Crystal	Symmetry	Theory	Result
CrMnLi$_2$F$_6$	P1	r2SCAN+U	N$_v$ at 300 K 8.3e+20 per cm³; spacing between the uppermost valence band and the next one of like spin 0.89 eV; depth of the opposite-spin valence-band top below the VBM 1.84 eV
Fr2KGdBr6	Fm-3m	r2SCAN+rVV10	N$_v$ at 300 K 5.9e+20 per cm³; spacing between the uppermost valence band and the next one of like spin 0.00 eV; depth of the opposite-spin valence-band top below the VBM 0.00 eV
FeC$_4$O$_4$·2H$_2$O	R$\bar{3}$	r2SCAN+U+rVV10	N$_v$ at 300 K 4.1e+19 per cm³; spacing between the uppermost valence band and the next one of like spin 0.10 eV; depth of the opposite-spin valence-band top below the VBM 0.08 eV
Ni(NH2SO3)2·4H2O	P-1	r2SCAN+U+rVV10	N$_v$ at 300 K 7.2e+20 per cm³; spacing between the uppermost valence band and the next one of like spin 0.39 eV; depth of the opposite-spin valence-band top below the VBM 0.62 eV
Cu$_3$ZnO$_6$H$_6$Cl$_2$	P$\bar{3}$m1	r2SCAN+rVV10	N$_v$ at 300 K 1.1e+20 per cm³; spacing between the uppermost valence band and the next one of like spin 0.28 eV; depth of the opposite-spin valence-band top below the VBM 0.19 eV
MnAg$_2$SrCl$_6$	R$\bar{3}$	r2SCAN+U+rVV10	N$_v$ at 300 K 6.4e+20 per cm³; spacing between the uppermost valence band and the next one of like spin 0.00 eV; depth of the opposite-spin valence-band top below the VBM 0.06 eV
WBaF$_6$	C2/m	r2SCAN+U	N$_v$ at 300 K 2.2e+21 per cm³; spacing between the uppermost valence band and the next one of like spin 0.00 eV
UTlNaBr$_6$	P$\bar{3}$1c	r2SCAN+U	N$_v$ at 300 K 3.6e+19 per cm³; spacing between the uppermost valence band and the next one of like spin 0.00 eV; depth of the opposite-spin valence-band top below the VBM 0.37 eV
MnGe$_2$F$_6$	C2/c	r2SCAN+U	N$_v$ at 300 K 3.1e+20 per cm³; spacing between the uppermost valence band and the next one of like spin 0.00 eV; depth of the opposite-spin valence-band top below the VBM 0.58 eV
Na$_3$CoC$_2$O$_6$Cl	Fd$\bar{3}$	r2SCAN+U	N$_v$ at 300 K 9.5e+20 per cm³; spacing between the uppermost valence band and the next one of like spin 0.00 eV; depth of the opposite-spin valence-band top below the VBM 0.18 eV
OsFeBa$_2$O$_6$	R$\bar{3}$m	r2SCAN+U	N$_v$ at 300 K 3.2e+20 per cm³; spacing between the uppermost valence band and the next one of like spin 0.00 eV; depth of the opposite-spin valence-band top below the VBM 1.15 eV
CaPuV2O8	I-4m2	DFT (r2SCAN)	N$_v$ at 300 K 8.8e+20 per cm³; spacing between the uppermost valence band and the next one of like spin 0.00 eV; depth of the opposite-spin valence-band top below the VBM 0.61 eV
GdKRb$_2$Cl$_6$	Fm$\bar{3}$m	r2SCAN+rVV10	N$_v$ at 300 K 8.4e+20 per cm³; spacing between the uppermost valence band and the next one of like spin 0.00 eV; depth of the opposite-spin valence-band top below the VBM 0.00 eV
double perovskite Sc$_2$MnNiO$_6$	-	r2SCAN+U	N$_v$ at 300 K 9.6e+19 per cm³; spacing between the uppermost valence band and the next one of like spin 0.00 eV; depth of the opposite-spin valence-band top below the VBM 0.51 eV
V$_9$Sc$_7$O$_{24}$	P1	r2SCAN+U	N$_v$ at 300 K 7.9e+20 per cm³; spacing between the uppermost valence band and the next one of like spin 0.05 eV; depth of the opposite-spin valence-band top below the VBM 2.36 eV
FeCaTl$_2$F$_6$	I4/mmm	r2SCAN+U	N$_v$ at 300 K 1.8e+21 per cm³; spacing between the uppermost valence band and the next one of like spin 2.62 eV; depth of the opposite-spin valence-band top below the VBM 1.86 eV
VH$_2$Cl$_6$	C2	r2SCAN+U+rVV10	N$_v$ at 300 K 3.8e+20 per cm³; spacing between the uppermost valence band and the next one of like spin 0.00 eV; depth of the opposite-spin valence-band top below the VBM 1.64 eV
Zr$_2$CoS$_4$	Cm	DFT (r2SCAN)	N$_v$ at 300 K 1.2e+20 per cm³; spacing between the uppermost valence band and the next one of like spin 0.03 eV; depth of the opposite-spin valence-band top below the VBM 0.20 eV
RbNiIrCl6	P312	r2SCAN+U+rVV10	N$_v$ at 300 K 7.1e+20 per cm³; spacing between the uppermost valence band and the next one of like spin 0.01 eV; depth of the opposite-spin valence-band top below the VBM 0.01 eV
LaCrWO6	P-31c	r2SCAN+U	N$_v$ at 300 K 4.1e+20 per cm³; spacing between the uppermost valence band and the next one of like spin 0.00 eV; depth of the opposite-spin valence-band top below the VBM 1.34 eV
UTl$_2$Li$_2$Se$_4$	C2/m	r2SCAN+rVV10	N$_v$ at 300 K 2.5e+20 per cm³; spacing between the uppermost valence band and the next one of like spin 0.32 eV; depth of the opposite-spin valence-band top below the VBM 0.84 eV
PaCrMgO$_6$	C2	DFT (r2SCAN)	N$_v$ at 300 K 1.6e+20 per cm³; spacing between the uppermost valence band and the next one of like spin 0.91 eV; depth of the opposite-spin valence-band top below the VBM 0.79 eV
GdF$_3$	Pnma	DFT (r2SCAN)	N$_v$ at 300 K 1.3e+21 per cm³; spacing between the uppermost valence band and the next one of like spin 0.00 eV; depth of the opposite-spin valence-band top below the VBM 0.16 eV
Cs2CeNp2Se6	C2/m	r2SCAN+rVV10	N$_v$ at 300 K 1.4e+21 per cm³; spacing between the uppermost valence band and the next one of like spin 0.00 eV; depth of the opposite-spin valence-band top below the VBM 1.20 eV